Simulation summary

Crystal & System & Functional & Remark & Result \\
\hline
amorphous mixed oxide of indium, gallium and zinc in the atomic proportions 2:1:1 & In atom (bonded to 6 O at 2.10 to 2.47 Å), defect-free, quenched sample 7 & LAK on r2SCAN geometries & such values missed their lab check, which had only other elements; a learned potential made the glass & quadrupole coupling C_Q of ¹¹⁵In 265 MHz \\
amorphous mixed oxide of indium, gallium and zinc in the atomic proportions 1:1:2 & In atom (with a share of the trapped electrons; neighbours O at 2.10, 2.10, 2.12 and 2.13 Å; nearest metal In at 2.93 Å; 2.44 Å from the defect) at an O vacancy (charge 0; the missing O was bonded to 2 In and 1 Ga; nearest metals In at 2.0 Å, In at 2.4 Å, Ga at 2.6 Å, Zn at 3.1 Å and In at 3.8 Å) & DFT (r2SCAN) & such values missed their lab check, which had only other elements; a learned potential made the glass & quadrupole coupling C_Q of ¹¹⁵In 92 MHz; field-gradient asymmetry η 0.28 \\
amorphous mixed oxide of indium, gallium and zinc in the atomic proportions 3:1:2 & In atom (bonded to 6 O; to 5 O without the defect; 3.42 Å from the defect) at an O vacancy holding one H (charge +1; as H on metal; the missing O was bonded to 4 In; nearest metals In at 2.0 Å, In at 2.3 Å, In at 2.4 Å, In at 2.4 Å and In at 3.4 Å) & HSE06 on r2SCAN geometries & such values missed their lab check, which had only other elements; a learned potential made the glass; the structure isn't a minimum in HSE06; includes a lasting rearrangement of the glass; the sign means little, as η is near 1 & quadrupole coupling C_Q of ¹¹⁵In -231 MHz \\
low-density a-InGaZnO4 (ρ = 5.24 g/cm³) & In atom (bonded to 5 O at 2.06 to 2.29 Å), defect-free, quenched sample 6 & r2SCAN with semicore states & such values missed their lab check, which had only other elements; a learned potential made the glass; the sign means little, as η is near 1 & quadrupole coupling C_Q of ¹¹⁵In 188 MHz \\
amorphous In-Ga-Zn oxide (In:Ga:Zn = 5:1:6) & In atom (bonded to 6 O; to 5 O without the defect; 2.95 Å from the defect) at interstitial H (charge -1; as a hydroxyl; nearest metals Zn at 2.3 Å, In at 2.6 Å, In at 2.8 Å, Zn at 2.9 Å and In at 2.9 Å) & LAK on r2SCAN geometries & such values missed their lab check, which had only other elements; a learned potential made the glass; it may ionize in a larger cell; metals trap two of the electrons, and in HSE06 such forms are almost never as stable as charge +1 & quadrupole coupling C_Q of ¹¹⁵In -186 MHz \\
amorphous mixed oxide of indium, gallium and zinc in the atomic proportions 2:3:1 & In atom (bonded to 6 O; 3.87 Å from the defect) at interstitial H (charge -1; as H on metal; nearest metals Ga at 1.8 Å, In at 2.0 Å, Ga at 2.8 Å, Ga at 3.0 Å and Ga at 3.2 Å) & HSE06 on r2SCAN geometries & such values missed their lab check, which had only other elements; a learned potential made the glass; usually not the lowest form at this charge & quadrupole coupling C_Q of ¹¹⁵In 219 MHz \\
amorphous In-Ga-Zn oxide (In:Ga:Zn = 5:1:3) & In atom (bonded to 6 O; 3.65 Å from the defect) at interstitial H (charge +1; as a hydroxyl; nearest metals Zn at 2.4 Å, In at 2.7 Å, Ga at 2.8 Å, In at 2.8 Å and Zn at 3.0 Å) & HSE06 on r2SCAN geometries & such values missed their lab check, which had only other elements; a learned potential made the glass & quadrupole coupling C_Q of ¹¹⁵In -174 MHz \\
amorphous In-Ga oxide (In:Ga = 3:1) & In atom (neighbours O at 2.07, 2.11, 2.11, 2.19 and 2.25 Å; nearest metal In at 3.16 Å; 2.31 Å from the defect) at an O vacancy (charge +2; the missing O was bonded to 3 In; nearest metals In at 2.2 Å, In at 2.3 Å, In at 2.3 Å, In at 3.6 Å and In at 3.6 Å) & DFT (r2SCAN) & such values missed their lab check, which had only other elements; a learned potential made the glass & quadrupole coupling C_Q of ¹¹⁵In -177 MHz; field-gradient asymmetry η 0.68 \\
amorphous indium-zinc oxide (2:1 In:Zn) & In atom (bonded to 5 O; 3.75 Å from the defect) at interstitial H (charge -1; as H on metal; nearest metals Zn at 1.7 Å, In at 1.8 Å, Zn at 3.0 Å, In at 3.2 Å and In at 3.3 Å) & HSE06 on r2SCAN geometries & such values missed their lab check, which had only other elements; a learned potential made the glass; usually not the lowest form at this charge & quadrupole coupling C_Q of ¹¹⁵In 288 MHz \\
amorphous mixed oxide of indium, gallium and zinc in the atomic proportions 4:1:1 & In atom (bonded to 5 O at 2.10 to 2.13 Å), defect-free, quenched sample 2 & r2SCAN with semicore states & such values missed their lab check, which had only other elements; a learned potential made the glass & quadrupole coupling C_Q of ¹¹⁵In -148 MHz \\
amorphous In-Ga-Zn oxide (In:Ga:Zn = 2:1:3) & In atom (bonded to 6 O; 3.40 Å from the defect) at interstitial H (charge -1; as H on metal; nearest metals In at 1.7 Å, Ga at 2.6 Å, Zn at 2.7 Å, Ga at 2.8 Å and Zn at 3.1 Å) & DFT (r2SCAN) & such values missed their lab check, which had only other elements; a learned potential made the glass; usually not the lowest form at this charge; includes a lasting rearrangement of the glass & quadrupole coupling C_Q of ¹¹⁵In 192 MHz; field-gradient asymmetry η 0.85 \\
amorphous indium-zinc oxide (1:2 In:Zn) & In atom (bonded to 6 O at 2.08 to 2.37 Å), defect-free, quenched sample 2 & DFT (r2SCAN) & such values missed their lab check, which had only other elements; a learned potential made the glass & quadrupole coupling C_Q of ¹¹⁵In 255 MHz; field-gradient asymmetry η 0.80 \\
amorphous indium-zinc oxide (1:1 In:Zn) & In atom (bonded to 6 O; 2.91 Å from the defect) at interstitial H (charge +1; as a hydroxyl; nearest metals In at 2.3 Å, Zn at 2.5 Å, In at 2.6 Å, In at 2.6 Å and In at 2.9 Å) & HSE06 on r2SCAN geometries & such values missed their lab check, which had only other elements; a learned potential made the glass & quadrupole coupling C_Q of ¹¹⁵In 201 MHz \\
am-In2O3 & In atom (bonded to 5 O at 2.09 to 2.16 Å), defect-free, quenched sample 4 & DFT (r2SCAN) & such values missed their lab check, which had only other elements; a learned potential made the glass & quadrupole coupling C_Q of ¹¹⁵In 227 MHz; field-gradient asymmetry η 0.53 \\
amorphous indium-zinc oxide (1:3 In:Zn) & In atom (bonded to 5 O at 2.11 to 2.22 Å), defect-free, quenched sample 1 & LAK on r2SCAN geometries & such values missed their lab check, which had only other elements; a learned potential made the glass & quadrupole coupling C_Q of ¹¹⁵In 229 MHz \\
amorphous mixed oxide of indium, gallium and zinc in the atomic proportions 4:2:3 & In atom (bonded to 6 O; 3.56 Å from the defect) at interstitial H (charge -1; as H on metal; nearest metals In at 1.8 Å, Zn at 1.8 Å, Ga at 2.8 Å, In at 2.9 Å and Zn at 3.0 Å) & DFT (r2SCAN) & such values missed their lab check, which had only other elements; a learned potential made the glass; usually not the lowest form at this charge & quadrupole coupling C_Q of ¹¹⁵In -165 MHz; field-gradient asymmetry η 0.34 \\
amorphous mixed oxide of indium, gallium and zinc in the atomic proportions 2:1:2 & In atom (bonded to 6 O; 3.55 Å from the defect) at an O vacancy holding two H (charge 0; as two H on metals; the missing O was bonded to 3 In and 1 Ga; nearest metals Ga at 1.9 Å, In at 2.3 Å, In at 2.6 Å, In at 2.6 Å and Ga at 3.3 Å) & DFT (r2SCAN) & such values missed their lab check, which had only other elements; a learned potential made the glass & quadrupole coupling C_Q of ¹¹⁵In -84 MHz; field-gradient asymmetry η 0.62 \\
amorphous mixed oxide of indium, gallium and zinc in the atomic proportions 1:1:4 & In atom (bonded to 5 O; 3.74 Å from the defect) at an O vacancy (charge +2; the missing O was bonded to 1 In, 1 Ga and 1 Zn; nearest metals In at 2.3 Å, Zn at 2.5 Å, Ga at 2.7 Å, In at 3.4 Å and In at 3.5 Å) & HSE06 on r2SCAN geometries & such values missed their lab check, which had only other elements; a learned potential made the glass & quadrupole coupling C_Q of ¹¹⁵In -158 MHz \\
amorphous In-Ga-Zn oxide (In:Ga:Zn = 10:1:1) & In atom (bonded to 6 O at 2.15 to 2.32 Å), defect-free, quenched sample 3 & r2SCAN with semicore states & such values missed their lab check, which had only other elements; a learned potential made the glass & quadrupole coupling C_Q of ¹¹⁵In 89 MHz \\
amorphous indium-gallium oxide (1:1 In:Ga) & In atom (bonded to 5 O and 1 H; to 6 O without the defect; 2.08 Å from the defect) at an O vacancy holding one H (charge -1; as H on metal; the missing O was bonded to 1 In and 2 Ga; nearest metals Ga at 1.9 Å, Ga at 2.1 Å, In at 2.2 Å, In at 3.5 Å and Ga at 3.7 Å) & LAK on r2SCAN geometries & such values missed their lab check, which had only other elements; a learned potential made the glass; metals trap two of the electrons, and in HSE06 such forms are almost never as stable as charge +1 & quadrupole coupling C_Q of ¹¹⁵In 292 MHz \\
amorphous mixed oxide of indium, gallium and zinc in the atomic proportions 3:1:1 & In atom (bonded to 5 O; 3.51 Å from the defect) at an O vacancy holding one H (charge +1; as H on metal; the missing O was bonded to 1 In and 3 Zn; nearest metals Zn at 2.0 Å, Zn at 2.1 Å, Zn at 2.4 Å, In at 2.5 Å and In at 3.0 Å) & DFT (r2SCAN) & such values missed their lab check, which had only other elements; a learned potential made the glass; the sign means little, as η is near 1 & quadrupole coupling C_Q of ¹¹⁵In 150 MHz; field-gradient asymmetry η 0.93 \\
amorphous In-Ga-Zn oxide (In:Ga:Zn = 2:2:1) & In atom (bonded to 5 O at 2.04 to 2.19 Å), defect-free, quenched sample 7 & DFT (r2SCAN) & such values missed their lab check, which had only other elements; a learned potential made the glass; the sign means little, as η is near 1 & quadrupole coupling C_Q of ¹¹⁵In -297 MHz; field-gradient asymmetry η 0.96 \\
amorphous mixed oxide of indium, gallium and zinc in the atomic proportions 3:2:1 & In atom (with a share of the trapped electrons; neighbours O at 2.22, 2.24, 2.26, 2.27, 2.30 and 2.58 Å; nearest metal In at 2.89 Å; 4.71 Å from the defect) at interstitial H (charge -1; as a hydroxyl; nearest metals Zn at 2.3 Å, In at 2.5 Å, Ga at 2.6 Å, In at 2.8 Å and In at 3.4 Å) & DFT (r2SCAN) & such values missed their lab check, which had only other elements; a learned potential made the glass; it may ionize in a larger cell; metals trap two of the electrons, and in HSE06 such forms are almost never as stable as charge +1 & quadrupole coupling C_Q of ¹¹⁵In 177 MHz; field-gradient asymmetry η 0.83 \\
amorphous indium-gallium oxide (1:5 In:Ga) & In atom (bonded to 5 O; to 6 O without the defect; 2.23 Å from the defect) at an O vacancy holding one H (charge +1; as H on metal; the missing O was bonded to 1 In and 2 Ga; nearest metals Ga at 1.8 Å, In at 2.2 Å, Ga at 2.3 Å, Ga at 3.4 Å and Ga at 3.7 Å) & LAK on r2SCAN geometries & such values missed their lab check, which had only other elements; a learned potential made the glass & quadrupole coupling C_Q of ¹¹⁵In 346 MHz \\